DFT results

cluster of 4 Pt atoms on TiN(111) where the next N layer is replaced in full by NH, lowest-energy 3D or upright configuration by r2SCAN+rVV10 (remark: an idealized termination) -> shortest Pt-Pt distance within the cluster 2.52 Å, shortest distance to a surface N atom 2.04 Å, net Bader charge on the cluster -0.16 e, net Hirshfeld spin moment on the cluster 0.0 μB, adhesion energy against the free cluster frozen in this shape (positive if bound) 3.71 eV
5-atom Pt nanocluster on adsorbate-free beta-Mo₂N(001), lowest in energy among the flat-lying isomers by GGA-PBEsol -> shortest Pt-Pt distance within the cluster 2.76 Å, shortest distance to a surface N atom 2.14 Å, net Bader charge on the cluster -2.77 e, net Hirshfeld spin moment on the cluster 0.0 μB, adhesion energy against the free cluster frozen in this shape (positive if bound) 21.43 eV
supported Pt_2 cluster on bare AlN(101̄0), lowest in energy among the flat-lying isomers by r2SCAN+rVV10 -> shortest Pt-Pt distance within the cluster 2.52 Å, shortest distance to a surface N atom 2.09 Å, net Bader charge on the cluster -0.74 e, net Hirshfeld spin moment on the cluster 1.6 μB, adhesion energy against the free cluster frozen in this shape (positive if bound) 5.78 eV
6-atom Pt cluster on the Ag(111) surface, lowest-energy 3D or upright configuration by r2SCAN+rVV10 -> shortest Pt-Pt distance within the cluster 2.56 Å, shortest distance to a surface Ag atom 2.60 Å, net Bader charge on the cluster -0.97 e, net Hirshfeld spin moment on the cluster 1.8 μB, adhesion energy against the free cluster frozen in this shape (positive if bound) 9.94 eV